DFT results

compound & case & theory & remark & estimated asymptotic outward kinetic energy of ZnCl2 for an initial recoil energy of 4.814 eV [eV] \\
\hline
HCl-dosed clean amorphous InGaZnO4, 6.0 HCl/nm² & recoil ejection of ZnCl from the surface, outward normal recoil direction for the entire ZnCl unit, held by 1 Zn-O and 2 Zn-Cl bonds to the surface, Zn 1.76 Å below the uppermost atom, 1.16 nm² slab at 0 K & r2SCAN molecular dynamics & not checked against measurements; may be off, as the trajectory didn't conserve energy well; a learned potential made the glass & 0.14 \\